transition-state theory on r2SCAN+rVV10 predicts that the reaction Si-O + H2 → Si-H + H-O of one molecule with one Si-O bond in non-crystalline Al2SiO5 (attack on Si bonded to 4 O, cleaving one typical 1.61 Å bond to O that bridges 2 Si at 144°) (remark: not checked against measurements; a learned potential made the glass; other bonds change too; the search is unsure in glasses with a metal; no tunnelling or back reaction) has a log10(k/s⁻¹) at 400 °C, with the molecule already next to the bond of -9.3, a log10 per-bond rate (s⁻¹, equilibrated with 1 bar of gas, 400 °C) of -13.8, a log10(k/s⁻¹) at 900 °C, with the molecule already next to the bond of -0.5 and a log10 per-bond rate (s⁻¹, equilibrated with 1 bar of gas, 900 °C) of -5.1. PBEsol ΔSCF on r2SCAN+rVV10 geometries predicts that an I atom (bonded to Hf; one of 2 alike) of intact adsorbed HfI4 on bare CoSi2(111), ending in a Si-Co-Si trilayer (coverage 0.91 per nm²) (remark: its lab check passed, but had no case like this; at best metastable, as a reacted form is lower) has an I 3d5/2 core-level binding energy relative to E_F (calibrated against one experimental peak) of 619.39 eV. BEEF-vdW on rev-vdW-DF2 geometries gives an ordered monolayer of the carboxylic acid C3H6O2 (R-COOH → RCOO* + H*, R = ethyl, H* on a surface anion) on bare wurtzite ZnO(10-10) (2-molecule cell, 3.98 molecules/nm²) (remark: not checked against measurements) a ΔE_rxn per molecule (vs uncoated surface + gas, negative if favourable) of -2.02 eV. ωB97M-V/SMD//B3LYP-D4 predicts that the oxidation of the Si-Si bond in the silicon cluster model SiH(SiH3)F-SiH3 by aqueous H2O2/NH3 (stepwise oxidation by 1 molar preassociated etchant with 3 added explicit waters) (remark: this method missed its lab check; no saddle was found, so a constrained structure stands in for it) has an electronic energy of the first transition state (Si–O bond formation with hydrogen transfer) with respect to the isolated reactants of -17.9 kJ/mol. DD-RSH-CAM predicts that Ce(Zr) in zircon (ZrSiO4) (remark: not checked against measurements) has a luminescence band width at room temperature for capture of a hole by the defect with charge -1 of 0.77 eV. RPBE//rev-vdW-DF2 predicts that N2 adsorbed on Mo(110) in the presence of 1.7 preadsorbed ethylbenzene molecules per nm² (1.75 nm² cell, PhEt: ethylbenzene) (remark: the same calculation in rev-vdW-DF2 missed its lab check on clean surfaces; the search may have missed a lower arrangement of the layer; the clean surface's cell may differ in width) has an adsorption energy difference from the bare surface (positive if weaker) of 0.11 eV. HSE06 predicts that Si on Hf's site next to Ti on Hf's site in HfO2 (space group Pca21) (in its lowest form at each charge) (remark: the spin is unsure; the supercell may bias an open shell's anisotropy; its two charges lie on unlike sites or axes; not checked against measurements) has an ε(-1/-2) − E_VBM at ΔV/V = -1.5% (hydrostatic) of 5.279 eV, an ε(-1/-2) − E_VBM at ΔV/V = +1.5% (hydrostatic) of 4.940 eV, a Fermi level above E_V at which the stable charge state changes between -1 and -2, with -2% biaxial strain in the (001) plane of 5.297 eV, a Fermi level above E_V at which the stable charge state changes between -1 and -2, with +2% biaxial strain in the (001) plane of 4.972 eV, an ε(-1/-2) − E_VBM under [100] uniaxial stress at -1% strain of 5.023 eV and an ε(-1/-2) − E_VBM under [100] uniaxial stress at +1% strain of 5.200 eV. HISS gives interstitial In near the a-Al2O3/a-InGa3Zn2O8 interface (5.7 Å into the amorphous InGa3Zn2O8 from interface 2, bonded to 6 O at charge +3, bonded to 1 In + 3 O at charge +1) (remark: one site in one model; the glass itself may hold the carrier; not converged with the cell's size; the same calculation in HSE06 missed its lab check) a Fermi level above the amorphous InGa3Zn2O8 VBM at which charge states +3 and +1 have equal formation energy of 3.68 eV. DD-PBE0 on HSE06 geometries predicts that Co on Zr's site in monoclinic ZrO2 (space group P21/c) (charge +1, spin 2, about C1 symmetry, nucleus: Zr with 7 O at 2.04 to 2.28 Å, 3.15 Å from the atom with the most spin) (remark: not checked against measurements; a lower, rearranged state exists; the ground state is unsure) has a ⁹¹Zr nuclear quadrupole coupling constant (NQCC) of -27.0 MHz. PBEsol predicts that Al2Se2Te monolayer, α-In2Se3 structure, selenium-aluminum-selenium-aluminum-tellurium from the bottom (the polar form is the one with its fourfold metal below, in a form with sixfold metals and the middle anion off-centre, on its own relaxed lattice) (remark: not checked against measurements; the gap closes away from the polar form, so it's sensitive to the k-mesh) has an energy relative to the polar phase of 94.09 meV per 5-atom cell. B2GP-PLYP-D3(BJ)//ωB97X-D3(BJ) gives gaseous Cr(CO)4(NMe3) (name: tetracarbonyl(trimethylamine)chromium) (remark: not checked against measurements; the double hybrid and the other functionals disagree; a ground state's spin is unsure; spin-contaminated; this method's vertical and adiabatic electronic energies are in an impossible order, so at least one is poor) a first adiabatic ionization energy of 8.31 eV. r2SCAN on r2SCAN+rVV10 geometries gives a substrate-free ZrO2 film 6 cation layers thick, cut parallel to the (-111) plane of the monoclinic P21/c crystal (Sm-doped in the top cation layer, 2 Sm on Zr sites and 1 oxygen vacancy per 44 Å², unpassivated) (remark: not checked against measurements) a solution energy of Sm taking up bixbyite Sm2O3 and giving off monoclinic ZrO2 of -0.384 eV per Sm and a ΔE_vac(doped) − ΔE_vac(undoped) with ΔE_vac taken as dopant-side face minus far face of -1.18 eV. ωB97M-V/SMD//B3LYP-D4 gives the oxidation of the Si-Si bond in the silicon cluster model SiH2F-SiH3 by aqueous H2O2/HF (extra explicit H2O: 3, etchant: 1 M and preassociated, oxidation: single-step) (remark: this method missed its lab check) an electronic energy of the entrance-channel complex relative to the separated-reactant asymptote of -24.9 kJ/mol, an electronic energy of the transition state relative to the separated reactants (3 Si-O bonds form, Si-Si breaks, O-O breaks and 4 H transfers) of 26.5 kJ/mol and a ΔE_elec of the product complex vs. separated reactants of -589.1 kJ/mol. r2SCAN+rVV10//rev-vdW-DF2 predicts that the surface reaction CH3CH2OH* → CH3CHOH* + H* over Rh(111) in the presence of 1.9 adsorbed acac groups per nm² (1.57 nm² cell, acac: acetylacetonate) (remark: the same calculation in rev-vdW-DF2 missed its lab check on clean surfaces' barriers; the slab's lower magnetic state isn't used; the clean surface's cell may differ in width) has a coverage-induced shift of the transition-state energy from its clean-surface value, both relative to the gas phase of 0.00 eV. binary-encounter-Bethe (BEB) theory on G0W0 levels//ωB97X-D3(BJ) gives gaseous InMe(NEt2) (name: (diethylamido)(methyl)indium) (remark: this method missed its lab check) a total electron-impact ionization cross section at the peak of 23.0 Å². rev-vdW-DF2 predicts that the band of the antisymmetric C-H stretch of CH3 bonded to Si (2 modes per cell) at the reacting site after the step SiH3CH3(g) → SiH2CH3* + H* (at the two atoms of one dimer (bare Ge and bare Ge)) on clean Ge(001)-2×1 (2.6 nm² cell) (remark: not checked against measurements; the product may have lower forms) has an absolute IR intensity A per cell (E-field perpendicular to the surface) of 3.5 km/mol.